Relaxed structures from a DFT study of Ge on Al's site in InAlP2 (P-4m2)

They can include metastable forms and reference structures, such as a clean host or a free molecule. Learned potentials proposed many of the starting structures, and made any amorphous part.

A periodic cell (Al11GeIn12P24, charge +1), relaxed in r2SCAN with forces of up to 0.10 eV/Å left:
48
Lattice="-4.0164 -8.0328 -5.6938 4.0164 -8.0328 5.6938 -8.0328 4.0164 5.6938" pbc="T T T"
Ge -2.011 -6.024 -2.851
Al -6.025 -6.021 -2.816
P -6.029 -8.037 -1.554
P -2.009 -12.036 -1.544
P -2.008 -8.011 -1.546
P -6.026 -4.003 -1.544
P -2.007 -4.036 -1.543
In -4.043 -8.02 0.01
In -8.052 -4.043 -0.014
In -4.039 -4.035 0.018
P 0.013 -14.056 1.538
P -4.007 -10.037 1.539
P -8.036 -6.027 1.548
P -8.055 -2.008 1.54
P -4.036 -2.011 1.543
P -0.019 -2.01 1.543
P -0.008 -10.03 1.55
P -4.02 -6.028 1.566
P -0.002 -6.023 1.579
Al -6.019 -10.035 2.828
Al -2.015 -10.031 2.85
Al -10.049 -6.029 2.817
Al -6.032 -6.022 2.848
Al -2.028 -2.014 2.847
Al -2.016 -6.026 2.865
Al -6.029 -2.013 2.873
P -6.018 -12.047 4.117
P -6.026 -8.033 4.129
P 2.009 -8.043 4.149
P -6.024 -4.021 4.147
P -2.011 -4.014 4.145
P -6.021 0.003 4.138
P -2.009 -8.036 4.157
In -8.02 -8.001 5.678
In -4.032 -8.005 5.679
In 0.002 -8.032 5.698
In -8.007 -3.991 5.71
In -4.012 -4.01 5.696
In -0.006 -4.014 5.692
In -8.003 -0.021 5.708
In -4.018 -0.007 5.696
In -8.012 3.994 5.669
P -4.005 -6.022 7.244
P 0.026 -6.023 7.24
P -4.018 -2.007 7.247
Al -6.019 -6.02 8.512
Al -1.99 -6.027 8.529
Al -6.015 -2.006 8.552

A periodic cell (Al11GeIn12P24, charge -1), relaxed in r2SCAN:
48
Lattice="-4.0164 -8.0328 -5.6938 4.0164 -8.0328 5.6938 -8.0328 4.0164 5.6938" pbc="T T T"
Al -6.199 -6.038 -2.871
P -2.047 -12.042 -1.59
P -6.046 -8.032 -1.552
P -2.022 -8.046 -1.554
P -6.052 -4.032 -1.583
P -2.033 -4.01 -1.567
In -0.071 -12.078 -0.009
In -8.026 -8.021 0.033
In -4.019 -8.021 -0.013
In -7.997 -3.987 0.029
In -4.029 -4.023 -0.026
In -0.024 -4.017 -0.034
P -0.318 -14.068 1.482
P -0.049 -10.054 1.52
P -4.058 -10.043 1.549
P -0.011 -6.02 1.523
P -7.736 -1.99 1.516
P -3.895 -2.005 1.529
P 0.039 -2.002 1.531
P -8.002 -6.01 1.58
P -4.021 -6.02 1.552
Ge -10.057 -2.013 2.635
Al -2.045 -10.05 2.828
Al 1.931 -10.056 2.833
Al -10.031 -6.01 2.838
Al -2.003 -6.015 2.827
Al 1.982 -6.026 2.837
Al -5.856 -1.997 2.841
Al -1.935 -1.998 2.838
Al -6.035 -10.045 2.888
Al -6.003 -6.031 2.884
P -2.014 -8.026 4.101
P 1.952 -8.04 4.101
P -2.012 -4.012 4.132
P -6.045 -12.037 4.203
P -6.027 -8.043 4.194
P -5.993 -4.007 4.152
P -6.005 0 4.162
In -3.967 -8.036 5.714
In -0.028 -8.03 5.69
In 3.929 -8.022 5.684
In -8.044 -4.012 5.662
In -4.004 -4.019 5.721
In -0.014 -4.025 5.697
P -0.164 -6.028 7.241
P -4.077 -6.023 7.27
P -4.02 -2.005 7.271
Al -2.095 -6.014 8.584

A periodic cell (Al11GeIn12P24, atomic moments summing to 0.5 μB), relaxed in r2SCAN with forces of up to 0.12 eV/Å left:
48
Lattice="-4.0164 -8.0328 -5.6938 4.0164 -8.0328 5.6938 -8.0328 4.0164 5.6938" pbc="T T T"
Al -6.032 -6.025 -2.848
Ge -2.005 -6.025 -2.795
P -6.025 -8.032 -1.556
P -6.02 -4.017 -1.558
P -2.01 -12.072 -1.543
P -2.014 -8.123 -1.531
P -2.014 -3.928 -1.532
In -4.029 -8.047 0.006
In 0.004 -8.042 0.005
In -8.033 -4.026 -0.01
In -4.026 -4.003 0.007
In 0.001 -4.005 0.008
P -0.015 -14.056 1.533
P -8.032 -6.027 1.546
P -4.013 -6.025 1.54
P 0.003 -6.025 1.54
P -8.012 -2.004 1.526
P -4.023 -10.049 1.559
P 0.001 -10.044 1.557
P -4.019 -1.998 1.557
P 0.004 -2.006 1.562
Al -6.032 -10.043 2.846
Al -2.01 -10.038 2.845
Al 2.005 -9.993 2.85
Al -10.037 -6.071 2.847
Al -6.022 -6.023 2.837
Al -2.003 -6.024 2.836
Al -2.007 -2.009 2.845
Al 2.009 -6.022 2.851
Al -6.022 -2.004 2.854
P -6.027 -12.051 4.141
P -6.021 -8.03 4.134
P -2.003 -8.029 4.135
P -6.027 -4.018 4.138
P -2.006 -4.019 4.135
P -6.033 0.005 4.142
P 2.007 -8.006 4.151
In -8.024 -8.022 5.686
In -4.014 -8.015 5.684
In -0.002 -8.029 5.694
In -4.013 -4.014 5.687
In -0.004 -4.015 5.692
In -4.019 -0.002 5.688
In -8.028 4.006 5.693
P -4.023 -6.017 7.245
P -0.008 -6.022 7.244
P -4.019 -2.008 7.24
Al -2.014 -6.023 8.535

A periodic cell (Al11GeIn12P24, charge -1), relaxed in r2SCAN:
48
Lattice="-4.0164 -8.0328 -5.6938 4.0164 -8.0328 5.6938 -8.0328 4.0164 5.6938" pbc="T T T"
Al -6.07 -6.006 -2.878
P -1.997 -12.059 -1.564
P -6.007 -8.003 -1.555
P -6.009 -4.006 -1.574
P -1.988 -8.166 -1.487
P -1.999 -3.846 -1.494
In -0.02 -16.04 0.011
In -3.992 -12.03 0
In -0.001 -12.034 0.001
In -8.006 -8.001 0.004
In -3.994 -8.029 0.005
In -7.991 -3.985 0.007
In -4.006 -3.962 0.002
P -0.13 -14.035 1.5
P -3.989 -5.998 1.54
P 0.025 -6 1.522
P -7.855 -1.973 1.495
P -4.022 -10.031 1.569
P 0.016 -10.032 1.561
P -7.999 -5.999 1.562
P -3.949 -1.96 1.565
P 0.055 -1.974 1.574
Al -1.998 -10.023 2.84
Al -1.971 -5.994 2.822
Al -5.945 -1.969 2.841
Al -1.949 -1.974 2.844
Al -6.015 -10.027 2.874
Al 1.998 -9.972 2.871
Al -10.004 -6.046 2.871
Al -5.988 -6.002 2.852
Ge -10.019 -1.987 2.863
P -1.982 -7.997 4.109
P 2.007 -7.974 4.131
P -5.988 -3.987 4.139
P -1.98 -3.991 4.13
P -6.021 -12.025 4.176
P -6 -8.01 4.157
P -6.004 0.032 4.152
In -3.965 -8.001 5.698
In 0.01 -8.001 5.691
In -8.008 -4.02 5.694
In -3.983 -3.992 5.696
In -8.023 0.055 5.698
P -0.061 -6 7.249
P -3.994 -1.981 7.249
P -4.031 -5.989 7.257
Al -6.012 -1.985 8.536
Al -2.035 -5.992 8.557

A periodic cell (Al23GeIn24P48, charge +1), relaxed in r2SCAN:
96
Lattice="0 8.0328 11.3876 8.0328 -12.0491 0 8.0328 12.0491 0" pbc="T T T"
In 4.019 -4.021 0
In 8.039 -0.003 0.003
In 12.046 -0.003 0.002
In 8.039 4.02 0.007
In 12.047 4.021 0.007
P 8.054 -10.039 1.544
P 8.03 -6.026 1.546
P 4.022 -2.004 1.547
P 3.998 2.009 1.544
P 4.021 6.023 1.546
P 8.027 10.044 1.546
P 8.034 -2.01 1.551
P 12.05 -2.01 1.552
P 8.02 2.008 1.552
P 12.064 2.007 1.551
P 8.033 6.026 1.553
P 12.05 6.027 1.555
Al 6.022 -6.019 2.847
Al 10.041 -6.028 2.815
Al 6.029 -2.012 2.846
Al 10.041 -2.02 2.846
Ge 2.008 2.007 2.844
Al 6.027 6.029 2.846
Al 10.04 6.039 2.849
Al 6.02 10.037 2.847
Al 10.04 10.043 2.813
Al 6.03 2.009 2.879
Al 10.041 2.011 2.851
Al 14.052 2.009 2.879
P 6.026 -4.016 4.141
P 10.043 -4.04 4.138
P 2.01 0.024 4.147
P 6.03 -0.005 4.144
P 10.043 -0.006 4.135
P 14.055 -0.004 4.144
P 2.01 3.988 4.149
P 6.03 4.022 4.144
P 10.043 4.025 4.14
P 14.057 4.022 4.144
P 6.027 8.033 4.141
P 10.043 8.059 4.141
In 8.034 -4.016 5.688
In 4.046 0.013 5.71
In 8.044 0.002 5.696
In 12.04 0.002 5.696
In 4.048 4.001 5.711
In 8.042 4.021 5.7
In 12.044 4.021 5.7
In 16.037 3.999 5.712
In 4.019 8.032 5.687
In 8.033 8.034 5.691
In 12.052 8.034 5.691
In 8.005 12.063 5.709
P 8.036 -6.027 7.234
P 8.028 -2.011 7.238
P 8.032 2.009 7.242
P 12.051 2.009 7.243
P 4.014 6.022 7.235
P 8.032 6.031 7.244
P 12.051 6.03 7.244
P 4.021 10.037 7.237
P 8.038 10.044 7.237
P 12.044 10.043 7.238
P 4.019 2.006 7.262
P 8.031 14.053 7.262
Al 6.023 -2.007 8.538
Al 10.04 -2.009 8.521
Al 10.04 2.017 8.532
Al 2.007 6.015 8.531
Al 6.023 6.024 8.54
Al 10.041 6.029 8.54
Al 14.058 6.024 8.54
Al 6.024 10.044 8.537
Al 10.04 10.042 8.543
Al 6.034 2.008 8.552
Al 6.013 14.058 8.553
Al 10.04 14.056 8.556
P 6.025 -0.007 9.845
P 10.044 -0.002 9.817
P 2.011 4.019 9.838
P 6.025 4.018 9.839
P 10.042 4.018 9.833
P 14.06 4.018 9.84
P 2.011 8.032 9.817
P 6.029 8.039 9.838
P 10.042 8.036 9.836
P 14.059 8.037 9.84
P 6.028 12.043 9.845
P 10.044 12.046 9.839
In 8.049 0.027 11.368
In 8.036 4.023 11.384
In 12.048 4.024 11.383
In 0.014 8.009 11.367
In 4.008 8.009 11.367
In 4.004 12.075 11.368
In 8.035 16.06 11.386

A periodic cell (Al23GeIn24P48, atomic moments summing to 0.5 μB), relaxed in r2SCAN:
96
Lattice="0 8.0328 11.3876 8.0328 -12.0491 0 8.0328 12.0491 0" pbc="T T T"
In 4.019 -4.019 0
In 12.054 -4.014 0.001
In 8.033 0.003 0.001
In 12.051 0.003 0.002
In 8.034 4.016 0
In 12.053 4.016 0
In 8.031 8.028 -0.001
P 8.005 -10.043 1.518
P 8.034 -2.005 1.549
P 12.049 -2.005 1.549
P 4.041 2.011 1.518
P 8.033 6.021 1.55
P 12.047 6.021 1.548
P 8.032 -6.015 1.557
P 4.013 -2.016 1.558
P 8.037 2.009 1.55
P 12.047 2.01 1.553
P 4.014 6.031 1.558
P 8.033 10.03 1.557
Al 6.02 -6.02 2.847
Al 6.025 -2.012 2.846
Al 10.04 -1.98 2.845
Al 6.031 2.009 2.849
Al 6.024 6.028 2.848
Al 10.04 5.997 2.846
Al 6.022 10.036 2.849
Al 10.038 -5.974 2.855
Ge 2.005 2.006 2.89
Al 10.04 2.009 2.852
Al 14.05 2.01 2.854
Al 10.038 9.989 2.856
P 6.028 -4.016 4.147
P 10.044 -3.974 4.142
P 6.022 -0.002 4.139
P 10.041 0.013 4.149
P 14.059 -0.003 4.141
P 6.023 4.018 4.14
P 10.04 4.005 4.15
P 14.057 4.022 4.142
P 6.027 8.032 4.149
P 10.046 7.99 4.144
P 2.016 4.113 4.178
P 10.044 11.95 4.179
In 8.025 -8.014 5.699
In 8.039 -4.016 5.694
In 4.028 -0.02 5.707
In 8.031 0.001 5.695
In 12.05 0.002 5.696
In 4.029 4.039 5.708
In 8.031 4.017 5.695
In 12.048 4.02 5.695
In 4.014 8.035 5.695
In 8.04 8.031 5.695
In 12.049 8.029 5.695
In 8.024 12.033 5.704
P 8.032 -2.009 7.245
P 4.009 2.009 7.232
P 8.031 2.009 7.244
P 12.05 2.011 7.244
P 8.034 6.023 7.245
P 12.048 6.024 7.248
P 4.019 10.041 7.245
P 8.039 14.061 7.23
P 8.025 -6.018 7.255
P 4.022 6.038 7.261
P 8.025 10.032 7.257
P 12.054 10.027 7.258
Al 6.029 -2.009 8.549
Al 10.041 -2.006 8.537
Al 6.018 2.009 8.532
Al 10.04 2.01 8.539
Al 2.005 6.026 8.543
Al 6.03 6.025 8.547
Al 10.039 6.024 8.543
Al 14.05 6.026 8.549
Al 10.039 10.039 8.543
Al 6.03 14.06 8.532
Al 10.039 14.057 8.54
Al 6.018 10.041 8.552
P 6.024 0.005 9.832
P 10.042 0.002 9.835
P 2.009 4.016 9.836
P 6.024 4.012 9.832
P 10.043 4.016 9.838
P 14.059 4.012 9.833
P 2.01 8.037 9.835
P 6.025 8.03 9.842
P 10.043 8.032 9.839
P 14.058 8.034 9.841
P 10.044 12.048 9.836
P 6.03 12.057 9.834
In 8.034 0.021 11.384
In 8.03 4.019 11.386
In 4.013 8.016 11.386
In 4.017 12.069 11.383
In 8.037 20.061 11.386

A periodic cell (Al23GeIn24P48, charge -1), relaxed in r2SCAN:
96
Lattice="0 8.0328 11.3876 8.0328 -12.0491 0 8.0328 12.0491 0" pbc="T T T"
In 8.028 -8.026 0.009
In 4.003 -0.008 0.022
In 4.017 4.029 0
In 8.035 12.042 0.028
P 7.999 -10.037 1.522
P 8.03 -6.002 1.547
P 8.025 -1.999 1.543
P 12.048 -2 1.542
P 4.052 2.018 1.508
P 8.037 2.013 1.542
P 12.035 2.013 1.543
P 4.008 6.047 1.548
P 8.03 6.009 1.539
P 12.048 6.009 1.538
P 4.004 -2.038 1.552
P 8.034 10.01 1.554
Al 6.021 -6.024 2.839
Al 6.013 -2.013 2.842
Al 10.036 -1.936 2.839
Al 6.017 2.01 2.822
Al 10.033 2.007 2.839
Al 14.054 2.007 2.824
Al 10.038 5.948 2.837
Al 6.017 6.026 2.837
Al 6.022 10.036 2.843
Al 10.034 -5.869 2.863
Al 10.031 9.882 2.873
Ge 2.013 2.007 3.027
P 6.024 -4.02 4.141
P 6.009 -0.001 4.131
P 14.06 -0.003 4.135
P 6.012 4.019 4.132
P 10.038 3.978 4.147
P 14.066 4.016 4.131
P 6.024 8.029 4.144
P 10.044 -3.889 4.153
P 10.037 0.033 4.151
P 2.012 4.316 4.205
P 10.042 7.899 4.154
P 10.03 11.745 4.217
In 8.048 -7.976 5.682
In 8.036 -4.011 5.695
In 3.997 -0.055 5.69
In 8.015 0.002 5.686
In 12.055 0.004 5.691
In 8.019 4.01 5.682
In 12.059 4.015 5.68
In 4.004 4.071 5.692
In 4.016 8.041 5.7
In 8.034 8.022 5.698
In 12.049 8.023 5.696
In 8.035 11.994 5.699
P 8.029 -2.002 7.246
P 3.999 2.007 7.191
P 8.024 2.008 7.238
P 12.048 2.013 7.238
P 8.027 6.009 7.245
P 12.047 6.012 7.244
P 8.041 14.065 7.19
P 8.02 -6.002 7.268
P 4.025 6.05 7.273
P 4.008 10.05 7.252
P 8.01 10.011 7.276
P 12.057 10.012 7.27
Al 5.997 2.006 8.51
Al 10.034 2.009 8.536
Al 10.036 6.019 8.537
Al 14.045 6.036 8.547
Al 10.034 10.03 8.544
Al 6.042 14.061 8.507
Al 10.034 14.056 8.509
Al 6.027 -2.019 8.554
Al 10.031 -2.003 8.55
Al 2.003 6.033 8.551
Al 6.027 6.033 8.551
Al 6.006 10.03 8.56
P 6.025 0.01 9.816
P 10.037 0.01 9.838
P 2.005 4.007 9.825
P 6.018 4.008 9.818
P 10.041 4.017 9.834
P 14.06 4.013 9.816
P 2.001 8.036 9.848
P 10.039 8.023 9.839
P 14.063 8.029 9.848
P 6.022 12.065 9.813
P 10.038 12.051 9.82
P 6.012 8.022 9.85
In 4.017 4.004 11.376
In 8.022 4.023 11.377
In 12.059 4.023 11.377
In 8.024 8.039 11.384
In 12.054 8.04 11.384
In 8.022 12.045 11.367
In 12.054 12.045 11.367
In 8.025 16.053 11.377

A periodic cell (Al11GeIn12P24, charge -1), relaxed in r2SCAN with forces of up to 0.14 eV/Å left:
48
Lattice="-4.0164 -8.0328 -5.6938 4.0164 -8.0328 5.6938 -8.0328 4.0164 5.6938" pbc="T T T"
Al -6.017 -6.037 -2.897
Ge -3.091 -6.055 -2.143
P -1.941 -12.085 -1.635
P -5.955 -8.059 -1.601
P -1.959 -8.147 -1.594
P -5.966 -4.021 -1.601
P -1.96 -3.965 -1.599
In -3.936 -12.079 -0.054
In -3.957 -8.09 -0.002
In -7.934 -3.958 0.016
In -3.96 -3.982 -0.014
P -0.092 -14.082 1.386
P -3.968 -10.097 1.527
P 0.043 -10.059 1.473
P -7.946 -6.055 1.492
P -3.938 -6.035 1.518
P 0.06 -6.05 1.48
P -3.939 -1.987 1.523
P 0.059 -2.038 1.485
P -8.018 -2.03 1.59
Al -5.99 -2.014 2.744
Al -5.973 -10.077 2.816
Al -1.95 -10.064 2.8
Al -9.968 -6.078 2.755
Al -5.946 -6.054 2.806
Al -1.938 -6.05 2.799
Al -1.937 -2.022 2.797
P -5.938 -12.073 4.108
P -5.922 -8.064 4.095
P -1.939 -8.055 4.085
P 2.068 -8.059 4.06
P -5.943 -4.029 4.073
P -1.925 -4.035 4.08
P -5.957 -0.014 4.088
In -7.951 -8.035 5.602
In 0.073 -8.046 5.634
In -7.961 -4.031 5.605
In -3.94 -4.04 5.624
In -7.969 -0.028 5.617
In -3.95 -0.021 5.631
In -3.913 -8.136 5.707
P -3.963 -6.036 7.173
P 0.013 -6.044 7.194
P -3.948 -2.033 7.187
Al -5.977 -6.03 8.446
Al -1.978 -6.035 8.497
Al -5.96 -2.04 8.468
In -3.947 -4.069 11.302

A periodic cell (Al11GeIn12P24, charge +1), relaxed in HSE06:
48
Lattice="-4.0164 -8.0328 -5.6938 4.0164 -8.0328 5.6938 -8.0328 4.0164 5.6938" pbc="T T T"
Al -6.028 -6.023 -2.819
Ge -2.01 -6.024 -2.849
P -6.027 -8.036 -1.552
P -2.011 -8.004 -1.551
P -2.006 -12.039 -1.543
P -6.027 -4.006 -1.545
P -2.011 -4.043 -1.549
In -4.017 -12.045 -0.001
In -4.043 -8.018 0.013
In -8.05 -4.038 -0.014
In -4.04 -4.03 0.017
P 0.023 -14.055 1.545
P -4.009 -10.035 1.539
P -0.006 -10.033 1.546
P -8.037 -6.023 1.543
P -8.062 -2.007 1.546
P -4.031 -2.01 1.542
P -0.014 -2.011 1.54
P -4.02 -6.024 1.56
P -0.002 -6.022 1.568
Al -6.021 -10.036 2.833
Al -2.013 -10.032 2.849
Al -10.046 -6.03 2.82
Al -6.032 -6.022 2.847
Al -2.022 -2.015 2.849
Al -2.014 -6.025 2.863
Al -6.025 -2.013 2.872
P -6.021 -12.049 4.125
P -6.027 -8.032 4.133
P -6.028 -4.02 4.148
P -2.01 -4.016 4.148
P -6.022 0 4.141
P -2.01 -8.036 4.156
P 2.011 -8.042 4.152
In -8.019 -8.004 5.68
In -4.03 -8.007 5.68
In 0.002 -8.033 5.698
In -8.01 -3.994 5.71
In -4.014 -4.01 5.696
In -8.006 -0.019 5.706
In -4.016 -0.006 5.696
In -8.014 3.993 5.676
P -4.009 -6.023 7.239
P 0.02 -6.023 7.236
P -4.018 -2.007 7.243
Al -6.018 -6.018 8.516
Al -1.994 -6.029 8.532
Al -6.016 -2.008 8.549

A periodic cell (Al11GeIn12P24, charge -1), relaxed in HSE06:
48
Lattice="-4.0164 -8.0328 -5.6938 4.0164 -8.0328 5.6938 -8.0328 4.0164 5.6938" pbc="T T T"
Al -6.202 -6.043 -2.884
P -2.05 -12.047 -1.582
P -6.043 -4.041 -1.586
P -2.031 -4.014 -1.554
P -6.042 -8.029 -1.545
P -2.019 -8.043 -1.543
In -0.072 -12.07 -0.011
In -8.029 -8.021 0.028
In -4.018 -8.028 -0.011
In -7.989 -3.988 0.021
In -4.031 -4.016 -0.024
In -0.024 -4.01 -0.025
P -0.322 -14.067 1.468
P -0.04 -10.056 1.525
P -4.026 -6.021 1.542
P -0.013 -6.022 1.515
P -7.733 -1.991 1.51
P -3.89 -2.003 1.529
P 0.05 -1.998 1.536
P -4.054 -10.043 1.551
P -8.007 -6.009 1.57
Ge -10.057 -2.013 2.636
Al -2.039 -10.052 2.833
Al 1.936 -10.058 2.849
Al -2.007 -6.01 2.822
Al 1.983 -6.023 2.83
Al -5.855 -1.994 2.841
Al -1.931 -1.996 2.841
Al -6.035 -10.048 2.888
Al -10.026 -6.01 2.853
Al -6.008 -6.033 2.883
P -2.01 -8.02 4.099
P 1.951 -8.033 4.103
P -2.014 -4.011 4.137
P -6.045 -12.038 4.211
P -6.025 -8.045 4.198
P -6.001 -4.007 4.152
P -6.014 0.003 4.167
In -3.963 -8.036 5.709
In -0.028 -8.032 5.689
In 3.926 -8.027 5.683
In -8.043 -4.022 5.669
In -4.009 -4.023 5.714
In -0.016 -4.02 5.697
P -0.172 -6.026 7.231
P -4.084 -6.025 7.262
P -4.017 -2.008 7.259
Al -2.102 -6.012 8.582

A periodic cell (Al11GeIn12P24, net moment 1 μB), relaxed in HSE06:
48
Lattice="-4.0164 -8.0328 -5.6938 4.0164 -8.0328 5.6938 -8.0328 4.0164 5.6938" pbc="T T T"
Al -6.028 -6.022 -2.844
Ge -2.007 -6.024 -2.786
P -6.024 -8.033 -1.555
P -6.023 -4.015 -1.551
P -2.005 -12.077 -1.54
P -2.009 -8.139 -1.531
P -2.014 -3.91 -1.525
In -4.022 -8.049 0.002
In -8.038 -4.027 -0.006
In -4.026 -3.997 0.01
In 0.002 -4.001 0.007
P -0.007 -14.055 1.534
P -8.033 -6.031 1.541
P -4.008 -6.027 1.531
P 0.001 -6.025 1.531
P -8.025 -2.005 1.526
P -4.022 -10.049 1.551
P 0.003 -10.044 1.555
P -4.026 -1.992 1.553
P 0.003 -2.004 1.558
Al -6.032 -10.045 2.843
Al -2.01 -10.039 2.846
Al -10.037 -6.079 2.849
Al -6.019 -6.024 2.832
Al -2.001 -6.026 2.836
Al 2.009 -6.022 2.847
Al -2.009 -2.009 2.845
Al 2.007 -9.987 2.853
Al -6.028 -2.005 2.856
P -6.028 -12.05 4.142
P -6.022 -8.031 4.133
P -2.008 -8.03 4.139
P -6.027 -4.021 4.138
P -2.003 -4.018 4.137
P -6.032 0.005 4.142
P 2.008 -8 4.153
In -8.02 -8.023 5.69
In -4.02 -8.016 5.686
In -0.001 -8.025 5.691
In -8.026 -4.03 5.697
In -4.011 -4.014 5.683
In 0.002 -4.019 5.691
In -4.016 -0.004 5.685
In -8.028 4.009 5.695
P -4.023 -6.015 7.238
P -0.004 -6.023 7.242
P -4.019 -2.01 7.231
Al -2.013 -6.022 8.534

A periodic cell (Al11GeIn12P24, charge +1), relaxed in DD-RSH-CAM:
48
Lattice="-4.0164 -8.0328 -5.6938 4.0164 -8.0328 5.6938 -8.0328 4.0164 5.6938" pbc="T T T"
Ge -2.011 -6.024 -2.851
Al -6.025 -6.022 -2.815
P -6.029 -8.038 -1.559
P -2.008 -8.011 -1.552
P -2.009 -12.037 -1.55
P -6.027 -4.004 -1.549
P -2.007 -4.036 -1.548
In -4.042 -8.019 0.011
In -8.051 -4.043 -0.013
In -4.038 -4.034 0.019
P 0.013 -14.055 1.542
P -4.008 -10.036 1.543
P -8.056 -2.007 1.543
P -4.037 -2.011 1.547
P -0.02 -2.01 1.546
P -0.009 -10.03 1.554
P -8.037 -6.026 1.552
P -4.021 -6.028 1.57
P -0.002 -6.022 1.582
Al -6.019 -10.035 2.829
Al -10.049 -6.03 2.817
Al -6.033 -6.023 2.848
Al -2.028 -2.014 2.847
Al -2.015 -10.031 2.85
Al -2.016 -6.026 2.866
Al -6.029 -2.013 2.874
P -6.018 -12.047 4.111
P -6.027 -8.034 4.124
P 2.009 -8.044 4.143
P -6.024 -4.021 4.141
P -2.011 -4.015 4.139
P -6.021 0.002 4.132
P -2.009 -8.036 4.151
In -8.019 -8.001 5.68
In -4.031 -8.005 5.68
In 0.003 -8.031 5.699
In -8.006 -3.991 5.711
In -4.011 -4.01 5.697
In -0.005 -4.014 5.693
In -8.002 -0.021 5.709
In -4.017 -0.006 5.697
In -8.011 3.994 5.67
P -4.006 -6.021 7.248
P 0.025 -6.022 7.243
P -4.019 -2.007 7.251
Al -6.019 -6.02 8.513
Al -1.99 -6.028 8.53
Al -6.015 -2.007 8.552

A periodic cell (Al11GeIn12P24, charge -1), relaxed in DD-RSH-CAM:
48
Lattice="-4.0164 -8.0328 -5.6938 4.0164 -8.0328 5.6938 -8.0328 4.0164 5.6938" pbc="T T T"
Al -6.207 -6.043 -2.883
P -2.049 -12.045 -1.589
P -6.041 -8.029 -1.551
P -2.019 -8.035 -1.554
P -6.044 -4.041 -1.593
P -2.033 -4.023 -1.565
In -0.072 -12.07 -0.011
In -8.028 -8.021 0.028
In -4.019 -8.027 -0.011
In -7.989 -3.987 0.022
In -4.032 -4.017 -0.024
In -0.025 -4.011 -0.025
P -0.322 -14.067 1.479
P -0.043 -10.056 1.53
P -4.026 -6.021 1.548
P -0.014 -6.022 1.521
P -7.732 -1.991 1.521
P -3.886 -2.004 1.533
P 0.053 -1.998 1.542
P -4.055 -10.043 1.555
P -8.005 -6.008 1.577
Ge -10.056 -2.013 2.625
Al -2.041 -10.052 2.833
Al 1.933 -10.06 2.849
Al -2.008 -6.01 2.824
Al 1.984 -6.023 2.831
Al -5.849 -1.993 2.842
Al -1.927 -1.996 2.841
Al -6.035 -10.049 2.889
Al -10.024 -6.008 2.853
Al -6.006 -6.034 2.885
P -2.011 -8.02 4.093
P 1.951 -8.034 4.097
P -6.001 -4.006 4.146
P -2.013 -4.01 4.132
P -6.046 -12.038 4.207
P -6.024 -8.046 4.194
P -6.015 0.003 4.163
In -3.962 -8.035 5.71
In -0.028 -8.032 5.689
In 3.925 -8.028 5.684
In -8.044 -4.021 5.668
In -4.008 -4.023 5.714
In -0.015 -4.021 5.697
P -0.177 -6.027 7.236
P -4.087 -6.026 7.269
P -4.017 -2.008 7.264
Al -2.105 -6.012 8.584

A periodic cell (Al11GeIn12P24, net moment 1 μB), relaxed in DD-RSH-CAM:
48
Lattice="-4.0164 -8.0328 -5.6938 4.0164 -8.0328 5.6938 -8.0328 4.0164 5.6938" pbc="T T T"
Al -6.025 -6.022 -2.843
Ge -2.007 -6.024 -2.777
P -6.023 -8.032 -1.562
P -6.023 -4.014 -1.557
P -2.005 -12.079 -1.544
P -2.009 -8.141 -1.54
P -2.015 -3.909 -1.535
In -4.022 -8.049 0.002
In -8.039 -4.028 -0.006
In -4.025 -3.997 0.009
In 0.001 -4.001 0.006
P -0.001 -14.055 1.542
P -8.033 -6.031 1.547
P -4.008 -6.027 1.537
P 0.001 -6.025 1.536
P -8.032 -2.005 1.534
P -4.022 -10.049 1.557
P 0.003 -10.044 1.56
P -4.029 -1.992 1.559
P 0.002 -2.004 1.564
Al -6.032 -10.044 2.842
Al -2.01 -10.038 2.846
Al -10.037 -6.083 2.849
Al -6.019 -6.025 2.832
Al -2 -6.026 2.836
Al 2.009 -6.022 2.848
Al -2.011 -2.009 2.845
Al 2.007 -9.983 2.854
Al -6.031 -2.006 2.857
P -6.028 -12.05 4.135
P -6.022 -8.031 4.126
P -2.008 -8.03 4.134
P 2.009 -7.998 4.148
P -6.028 -4.021 4.132
P -2.003 -4.019 4.13
P -6.032 0.005 4.136
In -8.019 -8.022 5.69
In -4.021 -8.015 5.686
In -0.001 -8.025 5.691
In -8.027 -4.03 5.696
In -4.011 -4.014 5.683
In 0.002 -4.018 5.691
In -4.016 -0.004 5.684
In -8.027 4.008 5.695
P -4.023 -6.015 7.245
P -0.002 -6.023 7.248
P -4.02 -2.01 7.236
Al -2.012 -6.022 8.534
